First-principles data

ordered BeMgS₀.₅Te₁.₅ [P4̄m2, no. 115]; r2SCAN meta-GGA (remark: without LO-TO splitting); highest zone-center phonon: 481 cm-1